Simulation summary

Within DFT (r2SCAN), SrYbH2Cl2 in P4mm is found to have an Yb 5d orbital occupancy per atom of 1.2, an Yb 5d-band center vs. VBM (occupied states) of -5.43 eV, an Yb 4f orbital occupancy per atom of 13.9, an Yb 4f-band center vs. VBM (occupied states) of -0.05 eV, a H 1s orbital occupancy per atom of 1.4 and a H 1s-band center vs. VBM (occupied states) of -4.61 eV.

Mg4In7Sn in P-1 was studied in DFT (r2SCAN), where its DOS(EF) equals 0.38 per eV per atom.

Within DFT (r2SCAN), La2InSi2 in Pbam is found to have an average QTAIM atomic volume of La of 23.9 Å^3, an average QTAIM atomic volume of In of 31.7 Å^3 and an average QTAIM atomic volume of Si of 24.3 Å^3.

Within hybrid DFT (HSE06), LaYNi2P2 in P-3m1 is found to have a theoretical bandgap energy of 0.0 eV.

Within r2SCAN+rVV10, PbMgSnBr6 in P42nm is found to have a Bader partial charge averaged over Pb sites of 1.23 e, a Bader partial charge averaged over Mg sites of 1.72 e, a Bader partial charge averaged over Sn sites of 1.23 e and a Bader partial charge averaged over Br sites of -0.70 e.

Within DFT (r2SCAN), Rh5CuZn2B2 in P4/mbm is found to have a B 2p orbital occupancy per atom of 2.4 and a centroid of the occupied B 2p PDOS (EF = 0) of -4.83 eV.

Within DFT (r2SCAN), V4Fe3Co in P4/mmm is found to have a theoretical bandgap energy of 0.0 eV.

Within DFT (r2SCAN), CrPS in P2_13 is found to have a 11 component of the elastic stiffness tensor in Voigt notation of 233 GPa, a 12 component of the elastic stiffness tensor in Voigt notation of 43.8 GPa and a 44 component of the elastic stiffness tensor in Voigt notation of 62.6 GPa.